Computed values

4H-SiC (P63mc), interstitial Mo, 4H polytype, charge +2, spin 1, about Cs symmetry, nucleus: C with 4 Si at 1.86 to 2.07 Å and 1 Mo at 2.13 Å, 2.13 Å from the atom with the most spin by DD-PBE0 on HSE06 geometries (remark: the ground state is unsure) -> ¹³C Fermi contact term a 1.35 MHz, dipolar ¹³C hyperfine coupling constant T (A∥ = a_iso + 2T) -3.81 MHz, local spin population from Voronoi analysis 0.179 electrons
bixbyite indium oxide, nearest-neighbor F_{i}–Mo_{In} pair, global-minimum configuration found for each charge state by DD-r²SCAN (remark: the supercell may bias an open shell's anisotropy; not checked against measurements) -> minimum principal component of the elastic dipole tensor for q = 0 (positive = expansive) -0.8 eV, intermediate eigenvalue of the elastic dipole tensor in charge state 0 (positive for lattice expansion) 2.6 eV, largest principal value of the elastic dipole tensor in charge state 0 (positive for lattice expansion) 3.1 eV
cubic carbon (No. 227), Zn_{i} by G₀W₀@r²SCAN + r²SCAN relaxation energies (remark: a lower state may be missing; not converged with the cell's size; the host's gap may be too narrow; not checked against measurements) -> acceptor ionization energy (0/-1) 3.13 eV
H* + SiCl* → Si* + HCl* on Co(0001) by optB88-vdW//rev-vdW-DF2 (remark: the same calculation in rev-vdW-DF2 missed its lab check; the path's real top is probably higher; only an estimate, as no saddle converged) -> activation energy relative to the separately adsorbed reactants 1.87 eV
H-covered Ge(111) with one adatom bound to each topmost Ge, etch step (*Ge)GeH2(OH) + H2O(g) → *GeH + GeH2(OH)2(g) (H2O breaking the last Ge-Ge back bond), simulation box with 1.25 nm² in-plane area by transition-state theory on HSE06-D3(BJ)//r²SCAN+rVV10 (remark: r2SCAN+rVV10 missed its lab check on barriers) -> log₁₀ of the barrier-crossing rate (s⁻¹ per free site) from the gas phase at 25 °C and 1 Torr -20.5, log₁₀ of the barrier-crossing rate (s⁻¹ per free site) from the gas phase at 250 °C and 1 Torr -10.8, log₁₀ of the barrier-crossing rate (s⁻¹ per free site) from the gas phase at 600 °C and 1 Torr -5.5, log10 of the forward rate constant (s⁻¹) at 25 °C, starting from the adsorbed reactant -15.4, log10 of the forward rate constant (s⁻¹) at 250 °C, starting from the adsorbed reactant -4.0, log10 of the forward rate constant (s⁻¹) at 600 °C, starting from the adsorbed reactant 2.1
β-Ga2O3 (C2/m), Ta on Ga's site, charge +1, spin 1/2, on the Ga site with 6 O at a mean 2.00 Å, about Cs symmetry by DD-PBE0 on HSE06 geometries (remark: sensitive to the k-mesh) -> summed spin population Σρ(Ga) 0.05 electrons, summed spin population Σρ(O) 0.22 electrons, summed spin population Σρ(Ta) 0.73 electrons
non-crystalline Al2O3 carrying 7.2 OH per nm² of surface, C atom (bonded to 2 H, N and C; one of 4 alike) of intact adsorbed SiH2(NEt2)2, surface coverage 0.45 nm⁻² by HSE06 ΔSCF on r²SCAN+rVV10 geometries (remark: not checked against measurements; one small patch, and a learned potential made the glass; the surface is metastable, as it has a lower form) -> C 1s binding energy shift relative to the C bonded to 2 H, N and C in SiH2(NEt2)2 vapor -0.09 eV
elementary reaction WOCl4* → WCl4* + O* on Si-terminated WSi2(112) (tetragonal phase) at a preadsorbed Si coverage of 14.5 nm⁻², slab area 1.24 × 10⁻¹⁴ cm² per cell by optB88-vdW//rev-vdW-DF2 (remark: the same calculation in rev-vdW-DF2 missed its lab check on clean surfaces' barriers; the barrier may be too high, as the path starts above the reactants' lowest state; the saddle has no imaginary mode on a rigid slab; the search may have missed a lower arrangement of the layer; further bonds break past the saddle) -> apparent activation energy relative to the gas-phase reactant -1.34 eV
bare Pd(111), O atom (bonded to 3 Pd of the surface) of reacted O3 (split into O2 (on Pd) and O (on Pd)), coverage 0.95 per nm² by RPBE ΔSCF on r²SCAN+rVV10 geometries (remark: other products may be lower) -> O 1s core-level binding energy relative to E_F (calibrated against one experimental peak) 529.57 eV
hydroxylated monoclinic ZrO2(001), with 7.5 bridging OH per nm², band of the bend of OH bonded to two Zr (the 2nd highest in wavenumber of 4 such; one mode per cell) at the reacting site after the step O-H* + MoO2Cl2 → O-MoO2Cl* + HCl, 1.1 nm² cell by PBEsol (remark: such values missed their lab check in r2SCAN+rVV10; the product may have lower forms) -> ω_harm 1100 1/cm
O vacancy in the near-interface region of the SiO2/4H-SiC stack with polar interfaces, model 4, 5.1 Å into the amorphous SiO2 from interface 1, the Si face, (0001), of 4H-SiC against SiO2, total charge 0, reaction: Si-Si + a free H atom → Si• + H-Si, or a bridge of H by r²SCAN+rVV10 (remark: one path at one site in one model; may include a change elsewhere in the stack; not checked against measurements) -> barrier height for the reverse reaction 2.36 eV
Mo (Im-3m), ordered alloy with Ti on 1 of 16 Mo sites, neutral Mo15Ti cell of symmetry Pm-3m, in tension along [100], other stresses relaxed by r2SCAN -> strain energy at 15% tensile strain 291.8 meV atom⁻¹, strain energy at 17.5% tensile strain 361.4 meV atom⁻¹